Task: estimate the hybrid DFT (HSE06) result for Al-site Sc in sapphire (aluminum oxide) (electrically neutral).
Answer: on-site force constant of Sc along the softest direction 21.0 eV/Å², on-site IFC of Sc (intermediate axis) 27.1 eV/Å² and on-site IFC of Sc (stiffest axis) 27.1 eV/Å²

Q: What does DFT (r2SCAN) give for Sc on Ga's site in beta-Ga2O3 [C2/m] (octahedral Ga site, neutral)?
A: The on-site force constant of Sc along the softest direction is 14.5 eV/Å², the on-site IFC of Sc (intermediate axis) is 19.7 eV/Å² and the on-site IFC of Sc (stiffest axis) is 21.3 eV/Å².